compound & space group & theory & remark & result \\
\hline
Ga$_2$BP$_3$ & Cmc2$_1$, orthorhombic & LDA & doubtful: it includes the strain energy of another functional's geometry & energy relative to the composition-weighted average of GaP and BP in their P63mc forms 80.78 meV/atom \\
ordered Ba$_{0.5}$Sr$_{0.5}$Al$_2$ & F$\bar{4}$3m, cubic & WC & - & electronic density of states near the Fermi level (within about 0.2 eV) 0.556 states/eV per atom \\
CrSn$_4$ & Im$\bar{3}$m, cubic & r2SCAN & - & crystallographic density D$_x$ 6.829 g/cc; average nearest-neighbor distance 2.750 angstrom; lattice parameter a 6.351 angstrom; average Sn-site bond length (2 nearest neighbors) 2.750 angstrom \\
WMo$_2$S$_5$Se & P3m1, trigonal & PBEsol+SOC & - & calculated minimum vertical band gap 1.003 eV \\
Co$_3$Zn & P$\bar{6}$m2, hexagonal & PBEsol & - & calculated bandgap energy 0.0 eV \\
Sc$_2$SbAsSe$_6$ & Pm, monoclinic & PBEsol & - & longitudinal wave speed c$_L$ in a polycrystal 3.450 km s⁻¹; isotropic aggregate V$_S$ 1.922 km s⁻¹; Debye temperature derived from elastic moduli 218.0 K \\
Au$_3$Cu$_2$ & C2/m, monoclinic & r2SCAN & - & average volume per atom 15 Å³ per atom \\
TaIr & Pnma, orthorhombic & HSE12s+SOC & - & electronic density of states near the Fermi level (within about 0.2 eV) 0.295 states/eV per atom \\